Relaxed structures from a DFT study of these cases:
- an O vacancy with added N near the interface of orthorhombic HfO2(100) on amorphous SiO2
- an O vacancy near the interface of orthorhombic HfO2(100) on amorphous SiO2

They can include metastable forms and reference structures, such as a clean host or a free molecule. Learned potentials proposed many of the starting structures, and made any amorphous part.

A periodic cell (Hf50NO173Si37, charge +3), relaxed in r2SCAN:
261
Lattice="11.2608 0 0 0.0512 11.2991 0 0 0 25.829" pbc="T T T"
O 6.713 1.088 0.133
O 2.855 6.006 0.084
O 11.161 10.239 0.054
O 4.914 7.681 0.231
O 9.272 1.918 0.309
O 0.358 6.767 0.292
O 7.243 8.86 0.268
O 4.855 4.177 0.411
O 2.47 10.945 0.355
Hf 2.379 1.857 0.983
Hf 9.067 4.104 0.966
Hf 1.093 4.981 1.022
Hf 3.586 9.353 1.134
Hf 11.263 8.58 1.179
Hf 6.813 10.71 1.248
Hf 5.88 2.801 1.332
Hf 4.613 5.91 1.276
Hf 10.421 0.626 1.449
Hf 8.195 7.385 1.385
O 4.213 1.616 1.787
O 8.759 10.724 1.755
O 10.865 3.704 1.873
O 6.552 6.198 1.853
O 1.875 8.435 1.857
O 7.66 3.331 2.42
O 2.01 3.396 2.448
O 5.311 10.075 2.393
O 0.944 1.108 2.489
O 9.883 7.92 2.53
O 3.151 5.581 2.592
O 8.85 5.6 2.576
O 6.459 1.039 2.72
O 4.16 7.888 2.659
O 11.007 10.198 2.681
O 0.7 6.146 2.935
O 5.276 4.031 3.013
O 7.482 8.639 2.99
O 3.011 10.682 3.021
O 9.771 1.628 3.143
Hf 4.598 0.543 3.613
Hf 0.25 2.857 3.646
Hf 7.026 5.116 3.634
Hf 2.418 7.323 3.612
Hf 9.24 9.682 3.703
Hf 7.92 1.823 4.026
Hf 3.418 4.081 3.996
Hf 10.248 6.308 4.014
Hf 5.646 8.58 3.966
Hf 1.252 10.867 4.003
O 3.47 1.984 4.473
O 10.293 4.244 4.534
O 5.798 6.518 4.47
O 1.252 8.778 4.49
O 8.055 11.066 4.526
O 9.531 8.104 5.043
O 5.04 10.341 5.016
O 0.503 1.326 5.108
O 7.271 3.579 5.052
O 2.746 5.828 5.082
O 1.667 3.57 5.218
O 8.423 5.836 5.203
O 3.922 8.073 5.246
O 6.147 1.315 5.305
O 10.669 10.382 5.267
O 4.652 4.27 5.711
O 0.168 6.544 5.719
O 6.918 8.816 5.693
O 2.434 11.075 5.748
O 9.12 2.031 5.792
Hf 2.295 1.834 6.298
Hf 9.054 4.101 6.283
Hf 4.56 6.348 6.259
Hf 0.073 8.637 6.253
Hf 6.834 10.878 6.27
Hf 5.836 2.899 6.645
Hf 1.363 5.161 6.632
Hf 8.086 7.428 6.585
Hf 3.632 9.661 6.599
Hf 10.343 0.671 6.663
O 6.397 6.245 7.105
O 1.906 8.515 7.117
O 4.123 1.74 7.17
O 10.891 3.992 7.177
O 8.654 10.831 7.186
O 9.866 7.974 7.638
O 5.393 10.227 7.637
O 7.612 3.45 7.712
O 3.141 5.682 7.669
O 0.861 1.186 7.78
O 8.747 5.698 7.821
O 4.26 7.971 7.849
O 11.037 10.207 7.823
O 1.993 3.429 7.886
O 6.524 1.166 7.95
O 7.503 8.568 8.347
O 5.243 3.976 8.395
O 0.754 6.253 8.355
O 3.055 10.761 8.375
O 9.758 1.78 8.493
Hf 9.218 9.722 8.85
Hf 4.745 0.64 8.905
Hf 0.181 3.003 8.926
Hf 6.915 5.231 8.886
Hf 2.494 7.445 8.861
Hf 10.156 6.439 9.177
Hf 1.246 10.824 9.213
Hf 7.885 1.961 9.344
Hf 3.419 4.091 9.302
Hf 5.669 8.68 9.277
O 5.656 6.591 9.677
O 1.216 8.789 9.666
O 10.235 4.368 9.828
O 3.525 1.975 9.886
O 8.259 11.227 10.018
O 2.726 5.871 10.229
O 9.544 8.184 10.238
O 5.109 10.443 10.242
O 10.683 10.389 10.349
O 0.489 1.412 10.418
O 7.247 3.735 10.376
O 8.36 5.988 10.393
O 3.859 8.203 10.543
O 6.122 1.465 10.585
O 1.644 3.599 10.567
O 4.618 4.298 11.029
O 11.269 6.607 10.992
O 6.916 8.904 10.981
O 2.328 10.883 11.068
O 8.979 2.201 11.238
Hf 4.434 6.403 11.429
Hf 0.086 8.685 11.444
Hf 2.448 1.574 11.54
Hf 8.95 4.295 11.505
Hf 9.709 0.332 11.66
Hf 6.637 10.918 11.652
Hf 1.234 5.306 11.786
Hf 8.184 7.551 11.844
N 0.357 1.388 11.908
Hf 5.891 3.051 12.079
O 6.339 6.342 12.161
O 1.82 8.274 12.271
Hf 3.38 9.512 12.334
O 10.825 4.014 12.396
O 8.312 10.88 12.659
O 2.995 5.795 12.814
O 9.848 8.172 12.877
O 10.885 10.329 12.943
O 3.525 0.846 13.016
Si 0.269 2.734 13.022
O 8.741 5.795 12.994
O 6.098 1.26 13.1
O 5.236 10.303 13.141
O 1.88 3.124 13.196
O 7.422 3.808 13.206
O 4.579 7.737 13.159
O 4.46 3.339 13.501
Si 6.051 7.197 13.582
O 7.252 8.238 13.565
O 0.771 5.847 13.712
Si 4.886 0.465 13.85
Si 10.27 9.269 14.036
Si 7.775 5.136 14.16
O 2.683 9.782 14.193
O 10.894 2.114 14.318
Si 2.245 6.067 14.308
Si 3.114 3.408 14.363
O 6.432 5.984 14.623
O 0.29 8.674 14.804
O 2.801 4.785 15.127
O 9.14 9.603 15.132
O 2.504 7.367 15.205
Si 1.845 8.856 15.223
O 2.885 2.238 15.445
O 4.845 0.646 15.458
O 8.644 4.933 15.492
O 0.305 0.166 15.893
Si 10.946 1.647 15.886
O 9.403 1.585 16.335
Si 4.117 1.795 16.398
O 9.385 7.337 16.4
O 5.029 3.141 16.56
Si 9.121 8.926 16.624
Si 9.365 5.758 16.712
O 1.755 9.477 16.734
O 0.51 2.694 16.806
O 10.813 5.079 16.942
Si 0.503 10.434 17.151
O 7.476 3.008 17.324
O 7.704 9.149 17.408
O 10.371 9.615 17.41
Si 8.729 2.099 17.713
Si 6.035 3.541 17.774
O 3.665 1.358 17.895
Si 11.131 3.768 17.857
O 8.654 5.509 18.128
O 6.109 5.114 18.171
O 0.701 0.087 18.446
O 9.836 3.002 18.484
O 8.256 0.823 18.563
Si 7.048 8.888 18.893
Si 7.352 5.773 19.021
O 5.565 2.694 19.069
O 0.792 4.204 19.104
O 5.438 9.017 19.171
O 7.33 7.353 19.271
Si 4.248 1.807 19.364
O 1.201 6.809 19.536
O 0.665 9.341 19.886
O 7.761 9.926 19.91
Si 0.352 10.907 19.946
Si 8.475 0.046 19.957
O 4.688 0.493 20.17
Si 1.154 5.328 20.196
O 10.073 11.119 20.263
O 3.292 2.631 20.402
Si 1.523 8.121 20.434
O 3.085 8.521 20.372
O 7.484 5.043 20.453
Si 4.672 8.701 20.58
O 2.626 5.088 20.802
O 1.117 0.396 21.086
O 7.953 0.987 21.14
O 5.07 4.378 21.2
O 5.27 7.379 21.311
Si 3.555 3.923 21.377
O 0.179 5.387 21.515
Si 4.694 0.117 21.746
Si 6.574 4.6 21.708
O 4.961 9.829 21.716
O 0.951 7.856 21.938
O 7.158 3.236 22.312
Si 7.249 1.639 22.4
O 3.312 0.467 22.471
Si 1.724 0.637 22.542
O 5.808 0.937 22.577
Si 0.409 6.511 22.675
O 6.504 5.736 22.873
Si 5.501 7.005 22.864
O 3.307 3.736 22.986
O 1.389 2.101 23.169
O 10.34 6.643 23.593
O 4.085 6.714 23.592
O 1.596 6.184 23.727
O 6.186 8.208 23.736
O 1.231 10.865 23.652
O 8.137 1.389 23.75
Si 2.487 2.892 24.09
Si 2.786 6.924 24.54
O 3.37 1.858 24.982
O 2.6 8.429 25.142
Si 7.918 1.924 25.231
Si 10.158 6.402 25.192
Si 5.865 8.691 25.22
Si 1.137 11.075 25.23
O 1.838 3.592 25.48
O 10.658 4.771 25.532
O 7.414 3.421 25.612
O 5.189 10.116 25.614
O 0.596 1.245 25.773
O 8.621 5.872 25.795
O 9.668 7.954 25.795

A periodic cell (Hf50NO173Si37, charge +4, net moment 1 μB), relaxed in r2SCAN:
261
Lattice="11.2608 0 0 0.0512 11.2991 0 0 0 25.829" pbc="T T T"
O 2.815 5.98 0.017
O 6.73 1.114 0.128
O 11.157 10.255 0.061
O 4.678 7.815 0.218
O 9.287 1.931 0.314
O 0.379 6.788 0.272
O 7.134 8.835 0.297
O 2.482 10.921 0.322
O 4.866 4.219 0.438
Hf 9.094 4.124 0.969
Hf 2.358 1.837 1.08
Hf 1.099 5.021 1.053
Hf 4.573 5.987 1.21
Hf 11.265 8.581 1.173
Hf 5.895 2.846 1.336
Hf 6.83 10.746 1.252
Hf 8.195 7.4 1.367
Hf 3.646 9.532 1.361
Hf 10.421 0.635 1.453
O 8.77 10.723 1.74
O 4.229 1.6 1.775
O 6.507 6.241 1.833
O 1.939 8.457 1.762
O 10.893 3.706 1.894
O 7.682 3.356 2.429
O 0.962 1.111 2.506
O 2.034 3.396 2.468
O 9.897 7.932 2.535
O 5.369 10.123 2.477
O 3.168 5.603 2.559
O 8.836 5.628 2.578
O 6.491 1.073 2.722
O 4.18 7.938 2.727
O 11.018 10.214 2.689
O 0.708 6.164 2.903
O 7.506 8.636 3.018
O 3.042 10.727 3.043
O 5.298 3.991 3.06
O 9.788 1.632 3.153
Hf 7.021 5.134 3.626
Hf 2.429 7.337 3.612
Hf 4.675 0.602 3.676
Hf 0.252 2.878 3.675
Hf 9.247 9.691 3.71
Hf 7.942 1.854 4.035
Hf 3.444 4.102 4
Hf 10.239 6.334 4.015
Hf 5.688 8.588 4.021
Hf 1.248 10.881 4.038
O 3.485 2.007 4.488
O 10.304 4.267 4.538
O 5.816 6.531 4.492
O 1.272 8.793 4.474
O 8.066 11.084 4.539
O 0.513 1.338 5.118
O 7.286 3.607 5.064
O 2.762 5.849 5.061
O 9.544 8.123 5.053
O 5.051 10.368 5.059
O 1.681 3.585 5.227
O 8.442 5.857 5.207
O 6.148 1.339 5.298
O 3.944 8.089 5.285
O 10.694 10.394 5.279
O 4.653 4.286 5.728
O 0.192 6.563 5.699
O 6.938 8.841 5.728
O 9.135 2.05 5.8
O 2.445 11.087 5.76
Hf 2.311 1.849 6.314
Hf 9.062 4.124 6.295
Hf 4.572 6.362 6.281
Hf 0.086 8.645 6.263
Hf 6.85 10.905 6.292
Hf 1.368 5.174 6.631
Hf 8.104 7.438 6.604
Hf 3.649 9.675 6.628
Hf 10.352 0.685 6.679
Hf 5.846 2.926 6.66
O 6.414 6.259 7.116
O 1.91 8.543 7.133
O 4.139 1.753 7.194
O 10.903 4.008 7.184
O 8.666 10.848 7.204
O 9.886 7.983 7.648
O 7.626 3.467 7.72
O 3.139 5.697 7.661
O 5.424 10.235 7.69
O 0.871 1.199 7.779
O 8.768 5.712 7.838
O 11.04 10.216 7.838
O 6.535 1.18 7.947
O 2.004 3.441 7.898
O 4.262 7.985 7.874
O 0.758 6.273 8.349
O 5.256 4.003 8.397
O 7.521 8.565 8.364
O 3.072 10.787 8.381
O 9.774 1.8 8.499
Hf 4.758 0.646 8.928
Hf 0.197 3.019 8.937
Hf 6.932 5.252 8.901
Hf 2.488 7.451 8.867
Hf 9.225 9.725 8.864
Hf 10.175 6.456 9.205
Hf 1.256 10.842 9.211
Hf 7.903 1.969 9.345
Hf 3.435 4.101 9.311
Hf 5.686 8.687 9.296
O 5.668 6.617 9.681
O 1.244 8.804 9.716
O 3.561 1.994 9.911
O 10.286 4.4 9.863
O 8.27 11.231 10.034
O 2.738 5.872 10.222
O 9.571 8.197 10.258
O 5.04 10.445 10.337
O 0.514 1.416 10.398
O 7.262 3.736 10.37
O 8.38 5.994 10.405
O 10.691 10.404 10.366
O 6.144 1.456 10.57
O 1.676 3.585 10.589
O 3.847 8.211 10.554
O 4.649 4.318 11.023
O 0.088 6.662 11.01
O 6.927 8.927 10.975
O 2.336 10.915 11.028
O 8.986 2.201 11.243
Hf 4.442 6.406 11.44
Hf 8.948 4.298 11.524
Hf 0.08 8.735 11.466
Hf 2.466 1.591 11.556
Hf 9.723 0.341 11.685
Hf 6.685 10.921 11.658
Hf 1.221 5.278 11.793
N 0.376 1.372 11.885
Hf 8.174 7.556 11.874
Hf 5.895 3.042 12.052
O 6.349 6.345 12.155
Hf 3.531 9.609 12.188
O 10.815 3.986 12.408
O 1.889 8.415 12.367
O 8.335 10.876 12.686
O 2.992 5.782 12.791
O 9.851 8.172 12.873
O 3.542 0.698 12.984
Si 0.243 2.693 13.023
O 8.736 5.782 13.007
O 10.901 10.319 12.969
O 6.111 1.252 13.082
O 4.59 7.744 13.136
O 1.851 3.061 13.229
O 7.401 3.803 13.194
O 5.305 10.268 13.181
O 4.395 3.229 13.426
Si 6.054 7.2 13.587
O 7.273 8.209 13.583
O 0.784 5.793 13.714
Si 4.924 0.443 13.848
Si 10.255 9.258 14.049
O 2.57 9.701 14.039
Si 7.745 5.129 14.161
O 10.838 2.02 14.28
Si 2.258 6.013 14.295
Si 3.1 3.347 14.366
O 6.386 5.956 14.609
O 0.255 8.593 14.802
O 2.841 4.741 15.109
O 2.527 7.32 15.177
Si 1.812 8.77 15.171
O 9.15 9.619 15.157
O 2.888 2.179 15.45
O 4.87 0.627 15.451
O 8.601 4.922 15.497
O 0.309 0.128 15.916
Si 10.908 1.588 15.864
O 9.371 1.511 16.326
Si 4.136 1.767 16.399
O 9.353 7.329 16.379
O 5.015 3.136 16.542
Si 9.132 8.917 16.64
O 1.807 9.446 16.648
O 0.473 2.667 16.742
Si 9.341 5.754 16.701
O 10.79 5.064 16.892
Si 0.551 10.369 17.141
O 7.465 3.007 17.265
O 7.732 9.172 17.442
O 10.425 9.549 17.417
Si 8.693 2.079 17.685
Si 6.037 3.551 17.743
Si 11.102 3.747 17.794
O 3.709 1.313 17.894
O 6.116 5.122 18.138
O 8.662 5.518 18.135
O 9.816 2.98 18.435
O 0.888 11.213 18.481
O 8.177 0.838 18.562
Si 7.062 8.908 18.922
O 5.582 2.709 19.048
O 0.784 4.182 19.025
Si 7.347 5.782 19.009
O 5.451 9.085 19.201
O 7.297 7.359 19.272
Si 4.275 1.814 19.352
O 1.129 6.807 19.519
O 7.803 9.931 19.942
Si 8.474 0.076 19.951
Si 0.363 10.859 19.975
Si 1.071 5.306 20.133
O 0.537 9.282 20.144
O 4.714 0.544 20.223
O 10.097 11.237 20.177
O 3.284 2.661 20.332
O 3.045 8.516 20.287
O 7.47 5.037 20.436
Si 1.505 8.062 20.481
Si 4.621 8.734 20.562
O 2.522 5.079 20.804
O 1.155 0.384 21.081
O 7.962 1.008 21.149
O 5.021 4.476 21.13
Si 3.529 3.95 21.304
O 5.234 7.425 21.3
O 0.031 5.326 21.408
Si 6.528 4.623 21.674
O 4.801 9.845 21.74
Si 4.675 0.144 21.789
O 1.118 7.639 22.018
O 7.03 3.23 22.29
Si 7.237 1.646 22.403
O 3.321 0.6 22.54
Si 1.713 0.658 22.541
O 5.844 0.859 22.638
Si 0.374 6.325 22.643
O 6.481 5.764 22.842
Si 5.446 7.006 22.838
O 3.337 3.689 22.918
O 1.327 2.121 23.164
O 4.017 6.596 23.497
O 1.532 5.725 23.637
O 10.363 6.605 23.604
O 8.16 1.46 23.742
O 1.241 10.884 23.656
O 6.03 8.219 23.773
Si 2.446 2.931 24.006
Si 2.669 6.625 24.361
O 2.197 8.189 24.716
O 3.39 1.942 24.969
Si 7.933 1.957 25.232
Si 10.175 6.416 25.214
Si 1.131 11.084 25.236
Si 5.744 8.744 25.251
O 1.955 3.518 25.498
O 7.43 3.449 25.63
O 10.698 4.773 25.568
O 5.156 10.204 25.691
O 0.621 1.256 25.795
O 8.64 5.878 25.803
O 9.663 7.978 25.797

A periodic cell (Hf50NO173Si37, charge +2, net moment 1 μB), relaxed in r2SCAN:
261
Lattice="11.2608 0 0 0.0512 11.2991 0 0 0 25.829" pbc="T T T"
O 11.156 10.21 0.022
O 6.701 1.045 0.137
O 2.839 5.999 0.161
O 4.912 7.64 0.205
O 9.263 1.86 0.28
O 0.308 6.726 0.322
O 7.218 8.815 0.262
O 4.84 4.098 0.432
O 2.439 10.899 0.379
Hf 2.415 1.81 0.914
Hf 9.069 4.07 0.923
Hf 1.068 4.914 0.912
Hf 3.531 9.271 1.066
Hf 4.608 5.858 1.237
Hf 11.245 8.551 1.157
Hf 6.806 10.659 1.242
Hf 5.883 2.748 1.34
Hf 10.429 0.58 1.415
Hf 8.188 7.35 1.384
O 8.76 10.66 1.749
O 4.23 1.543 1.775
O 10.861 3.641 1.827
O 6.541 6.144 1.863
O 1.839 8.388 1.889
O 0.955 1.052 2.448
O 7.685 3.276 2.408
O 2.029 3.361 2.418
O 5.33 10.019 2.403
O 9.898 7.862 2.535
O 8.859 5.548 2.559
O 4.152 7.856 2.632
O 6.482 0.971 2.724
O 3.266 5.533 2.656
O 11.001 10.154 2.676
O 0.738 6.055 2.941
O 7.489 8.582 3.001
O 3.023 10.627 3.03
O 9.777 1.571 3.117
O 5.315 3.9 3.058
Hf 4.603 0.468 3.579
Hf 0.278 2.794 3.581
Hf 7.035 5.046 3.607
Hf 2.416 7.256 3.576
Hf 9.243 9.616 3.686
Hf 5.633 8.519 3.935
Hf 7.937 1.761 3.996
Hf 3.434 4.008 3.976
Hf 10.273 6.236 3.975
Hf 1.266 10.795 3.965
O 3.485 1.905 4.459
O 10.302 4.17 4.504
O 5.81 6.451 4.468
O 1.251 8.7 4.499
O 8.089 11.006 4.548
O 0.513 1.242 5.03
O 7.289 3.507 5.047
O 9.541 8.031 5.027
O 5.054 10.277 5.02
O 2.749 5.758 5.087
O 1.672 3.495 5.186
O 8.434 5.765 5.181
O 3.931 8.01 5.234
O 6.166 1.242 5.307
O 10.68 10.289 5.289
O 4.663 4.191 5.72
O 0.167 6.462 5.722
O 6.924 8.749 5.687
O 2.453 10.992 5.734
O 9.134 1.961 5.776
Hf 2.305 1.749 6.234
Hf 9.081 4.024 6.234
Hf 4.575 6.272 6.218
Hf 0.086 8.543 6.238
Hf 6.841 10.802 6.258
Hf 8.104 7.36 6.538
Hf 10.33 0.571 6.611
Hf 5.859 2.814 6.613
Hf 1.383 5.069 6.594
Hf 3.654 9.597 6.575
O 6.406 6.169 7.107
O 1.923 8.46 7.118
O 4.129 1.68 7.176
O 10.899 3.917 7.152
O 8.638 10.737 7.221
O 0.85 1.077 7.612
O 3.162 5.594 7.638
O 9.87 7.893 7.606
O 7.634 3.377 7.706
O 5.409 10.145 7.653
O 1.999 3.332 7.845
O 8.761 5.61 7.788
O 4.293 7.892 7.827
O 10.998 10.14 7.909
O 6.514 1.099 7.965
O 0.788 6.187 8.344
O 7.522 8.473 8.331
O 5.288 3.891 8.401
O 3.086 10.685 8.394
O 9.739 1.687 8.459
Hf 2.527 7.361 8.8
Hf 4.708 0.591 8.927
Hf 0.197 2.824 8.856
Hf 6.937 5.156 8.855
Hf 9.196 9.655 8.899
Hf 10.174 6.324 9.088
Hf 3.471 3.92 9.225
Hf 5.701 8.609 9.231
Hf 1.253 10.762 9.187
Hf 7.88 1.911 9.311
O 5.682 6.518 9.693
O 1.275 8.696 9.664
O 10.325 4.278 9.825
O 3.517 1.913 9.876
O 0.571 1.2 10.146
O 8.333 11.203 10.094
O 2.747 5.735 10.161
O 9.604 8.047 10.152
O 8.389 5.895 10.349
O 5.213 10.371 10.286
O 7.241 3.665 10.403
O 1.642 3.427 10.491
O 3.892 8.092 10.52
O 6.155 1.377 10.579
O 10.777 10.266 10.553
O 7.088 8.941 10.877
O 4.574 4.231 11.041
O 11.272 6.464 11.015
O 2.467 10.899 11.128
O 9.057 2.196 11.17
Hf 4.45 6.304 11.421
Hf 0.154 8.474 11.381
Hf 8.989 4.251 11.488
Hf 1.295 5.086 11.521
Hf 6.77 10.91 11.545
Hf 10.218 0.651 11.561
Hf 2.23 1.558 11.61
Hf 8.21 7.499 11.744
Hf 5.844 2.989 12.114
O 6.371 6.346 12.128
Hf 3.463 9.447 12.224
O 1.813 8.357 12.301
O 10.884 3.915 12.395
O 4.083 1.55 12.663
O 2.687 5.992 12.709
O 9.794 8.381 12.748
N 0.479 1.043 12.814
O 9.143 10.841 12.856
O 8.835 5.822 12.959
O 5.184 10.475 13.004
O 6.503 1.194 13.125
O 1.975 3.527 13.248
O 7.486 3.84 13.172
O 4.584 7.659 13.179
O 7.248 8.323 13.412
O 1.532 0.922 13.539
Si 6.11 7.224 13.54
O 4.729 3.823 13.629
Si 5.044 0.665 13.692
Si 0.4 3.873 13.807
Si 9.765 9.651 13.807
O 2.805 9.956 14.05
Si 7.855 5.162 14.126
O 0.603 5.475 14.072
O 0.124 9.676 14.091
Si 2.082 6.226 14.25
Si 3.315 3.783 14.356
O 6.565 6.068 14.609
O 11.057 2.864 14.818
Si 1.573 9.26 14.802
O 1.824 7.641 14.872
O 2.986 5.199 15.102
O 8.914 9.582 15.153
O 4.834 0.891 15.288
O 2.945 2.593 15.383
O 8.764 5.002 15.45
O 0.176 0.452 15.945
Si 10.955 1.952 16.151
Si 4.144 2.004 16.302
O 9.55 7.395 16.374
O 1.472 9.608 16.383
O 9.384 1.879 16.482
O 5.051 3.345 16.528
Si 9.069 8.93 16.631
Si 9.387 5.826 16.728
O 10.776 5.083 17.103
Si 0.385 10.579 17.063
O 0.544 2.712 17.29
O 7.454 3.306 17.358
O 7.654 9.022 17.435
O 10.249 9.782 17.351
O 3.681 1.498 17.773
Si 8.623 2.332 17.83
Si 5.981 3.753 17.792
O 8.547 5.722 18.078
Si 11.057 3.863 18.154
O 6.013 5.313 18.241
O 0.86 11.286 18.434
O 8.009 1.04 18.558
O 9.695 3.169 18.726
Si 6.989 8.916 18.935
O 5.522 2.824 19.024
Si 7.308 5.898 19.076
O 5.368 9.007 19.15
Si 4.219 1.906 19.282
O 0.737 4.315 19.346
O 7.318 7.444 19.493
O 1.248 6.904 19.669
O 7.667 10.063 19.841
Si 8.369 0.184 19.881
Si 0.274 10.936 19.91
O 0.442 9.351 20.031
O 9.993 11.297 19.967
O 4.668 0.574 20.051
O 3.26 2.711 20.332
O 7.491 5.044 20.428
Si 1.184 5.447 20.374
O 2.99 8.785 20.4
Si 1.469 8.248 20.551
Si 4.597 8.787 20.582
O 2.657 5.156 20.936
O 0.953 0.444 21.086
O 7.955 1.042 21.159
O 5.092 4.357 21.195
O 5.071 7.429 21.328
Si 3.572 3.928 21.4
Si 4.663 0.206 21.638
O 0.174 5.501 21.64
O 5.038 9.935 21.64
Si 6.584 4.638 21.706
O 1.003 7.944 22.079
O 3.239 0.467 22.297
O 7.212 3.309 22.346
Si 7.215 1.706 22.392
Si 1.667 0.662 22.502
O 5.723 1.097 22.47
O 6.478 5.818 22.812
Si 0.41 6.609 22.801
Si 5.408 7.033 22.861
O 3.372 3.662 22.994
O 1.371 2.131 23.119
O 1.238 10.875 23.625
O 8.062 1.356 23.738
O 4.054 6.667 23.652
O 10.307 6.731 23.651
O 6.114 8.249 23.698
O 1.569 6.203 23.84
Si 2.509 2.828 24.081
Si 2.778 6.938 24.636
O 3.312 1.714 24.921
Si 7.896 1.88 25.229
Si 10.117 6.398 25.233
O 2.603 8.464 25.152
Si 5.845 8.677 25.209
Si 1.144 11.049 25.209
O 1.875 3.551 25.453
O 10.618 4.742 25.48
O 7.406 3.381 25.601
O 5.178 10.097 25.622
O 0.587 1.215 25.749
O 8.579 5.852 25.795
O 9.623 7.953 25.824
